First-principles data

With r2SCAN, we obtain for the MgZrRh (001) surface in Pnma, No. 62 (16.3 Å thick layer) a WF of 3.47 eV.